Ir<sub>3</sub>Ru in Pm-3m, cubic, (111) facet, 8.8 Å film; HSE06; computed VBM–CBM gap: 0.00 eV
FeB-type zirconium monogermanide, (001) facet, 10.7 Å film; PBEsol; workfunction: 3.84 eV
Ag<sub>3</sub>AsO<sub>4</sub> (silver arsenate) in P-43n, cubic, selenium-for-arsenic substitution, 1 in 4; PBEsol; average DOS within approximately ±0.4 eV of the Fermi level: 0.052 states/eV per atom
MgSc2MnO6 in R-3, (11-20) surface, 7.9 Å film; HSE06; computed VBM–CBM gap: 2.88 eV
Sn<sub>2</sub>TaTi<sub>3</sub> in P-3m1, trigonal, (10-10) facet, 12.1 Å film; HSE06; average DOS within approximately ±0.2 eV of the Fermi level: 0.566 states/eV per atom
ZnCaPH in P6<sub>3</sub>mc, hexagonal; HSE06; computed min. direct gap: 2.812 eV
Al<sub>5</sub>CoSc<sub>3</sub> in Amm2, orthorhombic, neutral scandium-on-aluminum antisite defect (6-fold site), 36-atom cell; HSE06; average DOS within approximately ±0.4 eV of the Fermi level: 0.364 states/eV per atom
Ca2CdBi2 in Cmc21; HSE06; lattice parameter along the a axis: 4.746 Å; b lattice parameter: 17.82 Å; c-axis lattice parameter: 7.460 Å; crystallographic density D<sub>x</sub>: 6.426 g/cm3; nearest-neighbor distance averaged over all atoms: 3.056 Å; shortest interatomic contact: 2.917 Å